Calculated properties

At the r²SCAN level, MgTaOsGa (F-43m) shows a net spin moment of 0.00 Bohr magnetons per atom.
At the r²SCAN level, MoFe2B2 (P4/mbm) shows a net spin moment of 0.00 Bohr magnetons per atom.
According to r²SCAN, cubic Zn7Cr (Fm-3m, #225) has a net spin moment of 0.00 Bohr magnetons per atom.
According to r²SCAN, cubic FeYb2H6 (Fm-3m, #225) has a net spin moment of 0.00 Bohr magnetons per atom.
At the r²SCAN+U level, Zn2NiO4 (Imma) shows a net spin moment of 0.00 Bohr magnetons per atom.
At the r²SCAN level, orthorhombic TiZr2N (Immm, #71) shows a net spin moment of 0.00 Bohr magnetons per atom.
According to r²SCAN+rVV10, rhombohedral SnSiF6 (R-3m, #166) has a net spin moment of 0.00 Bohr magnetons per atom.
According to r²SCAN, orthorhombic Fe3Sr2O3Se2 (Pbam, #55) has a net spin moment of 0.00 Bohr magnetons per atom.